Computed values

1. Ac3LuO4Se2 [Cm, #8]: r2SCAN meta-GGA mean separation ⟨d⟩ between actinium and its 4 closest neighbors 2.521 Å, mean separation ⟨d⟩ between lutetium and its 4 closest neighbors 2.277 Å